{"compound": "aluminum nitride (AlN)", "system": "germanium–magnesium defect pair (Ge_Al–Mg_Al), charge +1, spin 1/2, about Cs symmetry, nucleus: Al with 4 N at 1.87 to 1.91 Å, 1.91 Å from the atom with the most spin, mean of 2 alike", "method": "PBEsol on HSE06 geometries", "quadrupole coupling eQVzz/h of ²⁷Al [MHz]": 4.65, "net spin on the atom (in its Voronoi cell) [electrons]": 0.000}
{"compound": "alpha-Al2O3", "space_group": "R-3c", "system": "Ca on Al's site, charge +1, spin 1, about C1 symmetry, nucleus: Al with 6 O at 1.80 to 2.16 Å, 2.16 Å from the atom with the most spin", "method": "r²SCAN on HSE06 geometries", "quadrupole coupling eQVzz/h of ²⁷Al [MHz]": -6.40, "net spin on the atom (in its Voronoi cell) [electrons]": -0.005}